DFT results

[HSE06] HfTiNbSn in P4mm, (110) surface, 4.9 Å film (remark: doubtful: it includes the strain energy of another functional's geometry): surface energy σ = 1.64 J/m2
[optB86b-vdW] GaS in R-3m, No. 166, Ti_Ga defect, 25% Ti substitution (remark: doubtful): total spin moment per cell = 0.000 μ_B, maximum site-projected spin moment = 0.000 μ_B
[GAM] Ta3As in I-4, No. 82: D(E) averaged from about 0.4 eV below to about 0.4 eV above E_F = 0.594 states/eV per atom
[r2SCAN] Cs3NaTe4 in Immm, No. 71, (010) slab, slab thickness = 12.9 Å: surface energy σ = 0.30 J/m2
[LDA] Sr2PdIn2 in C2/m, No. 12, (001) slab, slab thickness = 11.0 Å (remark: doubtful: it includes the strain energy of another functional's geometry): surface energy σ = 0.76 J/m2
[SevenNet-0+D3(BJ) (machine-learned potential)] WMo2SnS8 in P-6m2, No. 187, neutral Vac_S defect (site 3 of 4), vs. pure elements, 48 atoms/cell: energy of formation = 3.25 eV
[HSE03] MgLuScB6 in P-6m2, No. 187: mean atomic volume = 10.3 Å³/atom
[HSE06] Mo4InGeC2 in P-6m2, No. 187, (11-20) slab, slab thickness = 7.8 Å: D(E) averaged from about 0.2 eV below to about 0.2 eV above E_F = 0.426 states/eV per atom
[r2SCAN] InGa4AlSb6 in Cm, neutral Ga-on-Sb antisite (site 3 of 4), 36-atom cell, from the pure elements (remark: doubtful): energy of formation = 1.40 eV
[SOGGA] TiNi4P2 in P4_2/mnm, No. 136, (001) slab, slab thickness = 8.8 Å: D(E) averaged from about 0.2 eV below to about 0.2 eV above E_F = 0.868 states/eV per atom
[PBEsol] C54 TiSi2 in Fddd, Bi substituting for Ti, 1 in 12: D(E) averaged from about 0.4 eV below to about 0.4 eV above E_F = 0.399 states/eV per atom
[rev-vdW-DF2] IrPdCuGa in F-43m, No. 216: D(E) averaged from about 0.4 eV below to about 0.4 eV above E_F = 0.438 states/eV per atom
[PBEsol] CdSnSb2, (110) surface slab, ≈14 Å thick, Sb → P substitution at the outermost Sb sites: nearest-neighbor distance averaged over all atoms = 2.704 Å, thickness between the outermost atoms = 11.74 Å, substituent–host nearest-neighbor distance in the film = 2.456 Å
[HSE03] BiSb2GaTe6 in Cm, No. 8: computed electronic band gap = 0.57 eV
[r2SCAN] BaPt2Ga2 in P4/nmm, No. 129, (100) slab, slab thickness = 6.7 Å: surface energy σ = 0.79 J/m2
[PET-OMat-S (machine-learned potential)] CaMnF6 in C2/m, No. 12, (010) slab, slab thickness = 8.6 Å: surface energy σ = 0.59 J/m2
[HSE06] V4CrMn3 in P4/mmm, No. 123, (110) slab, slab thickness = 10.1 Å: computed electronic band gap = 0.00 eV
[PBEsol] Bi3SbGe2O10 in P1, No. 1: mixing enthalpy with respect to Cmc21 Bi2GeO5 and Cmc21 Sb2GeO5 = 1.854 meV atom⁻¹
[PBEsol] GeS2 in Fdd2, No. 43, Co_Ge defect (site 1 of 2), 1 out of 12 (remark: doubtful): ΔE_sub = 1.76 eV
[r2SCAN] WTi2VC4 in R-3m, No. 166, Fe_W defect, 1 out of 4: ΔE_sub = 1.69 eV
[WC] Cu2ZrS3 in C2/m, No. 12: electron effective mass = 1.07 m0
[SG4] Mg6ZnGa in Fmmm, No. 69, In_Mg defect (next to 2 Ga, 8 Mg and 2 Zn), 1 out of 24: D(E) averaged from about 0.4 eV below to about 0.4 eV above E_F = 0.391 states/eV per atom
[r2SCAN] Sr2Co2O5 in Cm, No. 8, Mn_Co defect (site 1 of 2), 1 out of 8: D(E) averaged from about 0.4 eV below to about 0.4 eV above E_F = 0.183 states/eV per atom, spin polarisation near the Fermi level = -28.68 %, total spin moment per cell = 27.86 μ_B, maximum site-projected spin moment = 2.811 μ_B
[r2SCAN] Si8C7Ge in F-43m, No. 216, P_C defect (site 2 of 2), 1 out of 28 (remark: doubtful: the moment doesn't fit the electron count, so bands are partly filled on this k-mesh): total spin moment per cell = 0.750 μ_B, maximum site-projected spin moment = 0.006 μ_B
[PBEsol] ScTiNi in Pnma, Ta substituting for Sc, 1 in 8: ΔE_sub = 0.79 eV
[MACE-MPA-0 (machine-learned potential)] Ir4As4TeSe3 in R3: polycrystalline transverse sound velocity = 2.905 km/s, elastic-constant Debye temperature T_D = 362.6 K
[MACE-MPA-0+D3(BJ) (machine-learned potential)] BeCdSe2 in Pna2_1, No. 33, (010) slab, slab thickness = 11.9 Å: surface energy σ = 0.52 J/m2
[rev-vdW-DF2] W2SSeTe2 in P3m1, No. 156, neutral Vac_W defect (next to 3 S and 3 Se), vs. pure elements, 24 atoms/cell: energy of formation = 4.67 eV
[PBEsol] TiAuZn2, (110) surface slab, ≈9 Å thick, Zn → Ag substitution at the outermost Zn sites: nearest-neighbor distance averaged over all atoms = 2.649 Å, thickness between the outermost atoms = 7.634 Å, substituent–host nearest-neighbor distance in the film = 2.732 Å
[r²SCAN+rVV10] Zr3PdNi3As4 in Pm, neutral As vacancy (next to 2 Ni, 2 Pd and 3 Zr), 33-atom cell: D(E) averaged from about 0.4 eV below to about 0.4 eV above E_F = 0.444 states/eV per atom
[HSE06] Mg7Sn in I4/mmm, No. 139, (100) slab, slab thickness = 8.9 Å (remark: doubtful: it includes the strain energy of another functional's geometry): surface energy σ = 0.71 J/m2
[PBEsol] BaPt2P3 in P2_1/c, No. 14, Ir_Pt defect (site 1 of 3), 1 out of 8: ΔE_sub = 0.82 eV